compound	symmetry	theory	remark	theoretical band gap [eV]
Sr2PbF8	Cm, No. 8	HSE	-	4.35
Pr3Si2S8Br	C2/c, No. 15	HSE	4f levels left out	3.68
VS2 (vanadium(IV) sulfide)	R-3m, No. 166	HSE	-	0.00
Ba3NS	C2/c, No. 15	HSE	-	0.17
K6Au2I3Cl	C2/m	r2SCAN+rVV10	-	3.42
Ni2RhSn4	R-3m	r²SCAN	-	0.00
LiTlSn2Br6	R3, No. 146	HSE	-	2.37
NaPuMo2O8	I-4, No. 82	r²SCAN	-	0.74
Ga3AsTe3	Cm, No. 8	HSE	-	0.40
Ba6RhN2Cl3	C2/m, No. 12	HSE	-	1.88
AgCrIrO6	P-31c, No. 163	HSE	-	0.14
Cs4CaZn3F12	R-3m, No. 166	HSE	-	7.66
FeP2O7	Cc, No. 9	HSE	-	2.16
RaVS3	Cmc21, No. 36	r²SCAN	-	0.68
BaPdSn2Si	I4mm, No. 107	HSE	-	0.00
YAgHfS4	Imma, No. 74	HSE	-	1.66